DFT results

According to r²SCAN+rVV10, P4/mmm TiAlN2(001) [rock salt (100)] on Pn-3m Cu2O(110) (remark: this method failed a lab check: work of separation) has a W_sep of 2.88 J m⁻².

According to r²SCAN+rVV10, Fm-3m Al(100) on Pnma TaVO5(100) (remark: this method failed a lab check: work of separation) has a W_sep of 0.766 J m⁻².

At the r²SCAN+rVV10 level, a NaCl(100)/Nb2Se9(001) junction shows a W_sep of 0.191 J m⁻², a shortest interfacial contact distance of 3.44 Å and an interface dipole of 0.168 eV.

At the r²SCAN+rVV10 level, a BaO2(110)/RuSb2(010) junction shows a W_sep of 0.354 J m⁻², a shortest interfacial contact distance of 3.40 Å and an interface dipole of -1.47 eV.

According to r²SCAN+rVV10, I-43d Sc4C3(110) on Fm-3m PbSe(110) has a W_sep of 2.07 J m⁻², a shortest interfacial contact distance of 2.29 Å and an interface dipole of -1.62 eV.

At the r²SCAN+rVV10 level, R-3m Tl2O(0001) on Fd-3m Ge(111) shows a W_sep of 0.777 J m⁻², a shortest interfacial contact distance of 2.75 Å and an interface dipole of -0.838 eV.

At the r²SCAN+rVV10 level, a Hf(0001)/CuS(0001) junction shows a W_sep of 3.21 J m⁻², a shortest interfacial contact distance of 2.44 Å and a Φ(Hf) − Φ(CuS) of -1.11 eV.

According to r²SCAN+rVV10, a TiW(100) [bcc (100)]/LaTe(100) junction has a W_sep of 1.96 J m⁻², a shortest interfacial contact distance of 2.92 Å and a Φ(TiW) − Φ(LaTe) of 0.887 eV.